Computed values

r2SCAN+rVV10 predicts that Sc$_{2}$Ba$_{3}$S$_{6}$ in I4/mmm has a one-dimensional rms displacement of Ba atoms at 0 K of 0.041 Å, a one-dimensional rms displacement of Sc atoms at 0 K of 0.045 Å and a one-dimensional rms displacement of S atoms at 0 K of 0.059 Å.
DFT-r2SCAN gives CaZn2P2 in P-3m1 a one-dimensional rms displacement of Ca atoms at 0 K of 0.051 Å, a one-dimensional rms displacement of Zn atoms at 0 K of 0.047 Å and a one-dimensional rms displacement of P atoms at 0 K of 0.048 Å.
DFT-r2SCAN predicts that Gd$_{4}$Ca$_{3}$O$_{9}$ in R3 has a one-dimensional rms displacement of Ca atoms at 0 K of 0.051 Å, a one-dimensional rms displacement of Gd atoms at 0 K of 0.032 Å and a one-dimensional rms displacement of O atoms at 0 K of 0.064 Å.
r2SCAN+U gives CoBiSbO$_{6}$ in P4$_{2}$nm a one-dimensional rms displacement of Bi atoms at 0 K of 0.026 Å, a one-dimensional rms displacement of Co atoms at 0 K of 0.039 Å, a one-dimensional rms displacement of Sb atoms at 0 K of 0.029 Å and a one-dimensional rms displacement of O atoms at 0 K of 0.056 Å.
DFT-r2SCAN gives K2CN2 in C2/m a one-dimensional rms displacement of K atoms at 0 K of 0.063 Å, a one-dimensional rms displacement of C atoms at 0 K of 0.063 Å and a one-dimensional rms displacement of N atoms at 0 K of 0.075 Å.
DFT-r2SCAN gives Zr3ON in R-3 a one-dimensional rms displacement of Zr atoms at 0 K of 0.033 Å, a one-dimensional rms displacement of O atoms at 0 K of 0.054 Å and a one-dimensional rms displacement of N atoms at 0 K of 0.052 Å.
r2SCAN+U gives Co$_{2}$CaF$_{6}$ in P$\bar{3}$1m a one-dimensional rms displacement of Ca atoms at 0 K of 0.048 Å, a one-dimensional rms displacement of Co atoms at 0 K of 0.043 Å and a one-dimensional rms displacement of F atoms at 0 K of 0.065 Å.
DFT-r2SCAN gives orthorhombic KSCN a one-dimensional rms displacement of K atoms at 0 K of 0.069 Å, a one-dimensional rms displacement of C atoms at 0 K of 0.072 Å, a one-dimensional rms displacement of N atoms at 0 K of 0.084 Å and a one-dimensional rms displacement of S atoms at 0 K of 0.070 Å.
DFT-r2SCAN predicts that EuIr4In2Ge4 in I-42m has a one-dimensional rms displacement of Eu atoms at 0 K of 0.038 Å, a one-dimensional rms displacement of Ir atoms at 0 K of 0.028 Å, a one-dimensional rms displacement of In atoms at 0 K of 0.038 Å and a one-dimensional rms displacement of Ge atoms at 0 K of 0.038 Å.
DFT-r2SCAN gives YCoC$_{6}$N$_{6}$ in P6$_{3}$/mmc a one-dimensional rms displacement of Y atoms at 0 K of 0.037 Å, a one-dimensional rms displacement of Co atoms at 0 K of 0.039 Å, a one-dimensional rms displacement of C atoms at 0 K of 0.066 Å and a one-dimensional rms displacement of N atoms at 0 K of 0.081 Å.
DFT-r2SCAN predicts that Rb3ZnH5 in I4/mcm has a one-dimensional rms displacement of Rb atoms at 0 K of 0.058 Å, a one-dimensional rms displacement of Zn atoms at 0 K of 0.055 Å and a one-dimensional rms displacement of H atoms at 0 K of 0.170 Å.
DFT-r2SCAN gives Ba2Si5N8 in Pmn21 a one-dimensional rms displacement of Ba atoms at 0 K of 0.035 Å, a one-dimensional rms displacement of Si atoms at 0 K of 0.038 Å and a one-dimensional rms displacement of N atoms at 0 K of 0.052 Å.
DFT-r2SCAN gives monoclinic NbAlO$_{4}$ a one-dimensional rms displacement of Al atoms at 0 K of 0.044 Å, a one-dimensional rms displacement of Nb atoms at 0 K of 0.031 Å and a one-dimensional rms displacement of O atoms at 0 K of 0.055 Å.
r2SCAN+U+rVV10 predicts that cubic FeNaCs$_{2}$Cl$_{6}$ has a one-dimensional rms displacement of Cs atoms at 0 K of 0.049 Å, a one-dimensional rms displacement of Na atoms at 0 K of 0.070 Å, a one-dimensional rms displacement of Fe atoms at 0 K of 0.047 Å and a one-dimensional rms displacement of Cl atoms at 0 K of 0.064 Å.
DFT-r2SCAN gives GaMgYS$_{4}$ in Imma a one-dimensional rms displacement of Y atoms at 0 K of 0.041 Å, a one-dimensional rms displacement of Mg atoms at 0 K of 0.062 Å, a one-dimensional rms displacement of Ga atoms at 0 K of 0.043 Å and a one-dimensional rms displacement of S atoms at 0 K of 0.052 Å.
DFT-r2SCAN predicts that MgBa$_{2}$Ge$_{2}$O$_{7}$ in P$\bar{4}$2$_{1}$m has a one-dimensional rms displacement of Ba atoms at 0 K of 0.038 Å, a one-dimensional rms displacement of Mg atoms at 0 K of 0.051 Å, a one-dimensional rms displacement of Ge atoms at 0 K of 0.037 Å and a one-dimensional rms displacement of O atoms at 0 K of 0.061 Å.